Computed values

CCSD(T)//ωB97X-D3(BJ) predicts that the gas-phase dissociative ionization e⁻ + nBuNH2 → NH2CH2CH2 + C2H5⁺ + 2 e⁻ (parent molecule: butylamine) has a thermochemical threshold at 0 K of 11.83 eV.
CCSD(T)//ωB97X-D3(BJ) gives electron-impact dissociative attachment of RuO2F2 gas forming RuOF2 and O⁻ (remark: not checked against measurements; some of this molecule's thresholds have a large triples correction) a thermochemical threshold at 0 K of 2.29 eV.